## VNiGe [P21/m], (001) surface, 20.1 Å film
PBEsol results
vacuum work function: 4.36 eV